Formula & Symmetry & Method & Remark & Transverse optical phonon frequency at the Γ point [cm⁻¹] & expt. \\
\hline
Ta3N5 & Cmcm & PBE & the highest polar mode's & 822 & - \\
CdI2-type ZrSe$_2$ & - & B3LYP & it relaxed far from the starting structure; the highest polar mode's & 251 & - \\
cubic BaZrO3 & Pm-3m & r²SCAN0 & the highest polar mode's & 511 & - \\
rock-salt MgS & - & rVV10 & - & 216 & zone-centre TO phonon = 237 cm⁻¹ (NaCl type) \\
KLuW2O8 & C2/c & HSEsol & the highest polar mode's & 961 & - \\
Co$_3$O$_4$ & Fd$\bar{3}$m, cubic & PBE+D3 & D3 may have made this false; the highest polar mode's & 601 & - \\
orthorhombic Cs$_2$SO$_4$ & - & revPBE & the highest polar mode's & 1056 & - \\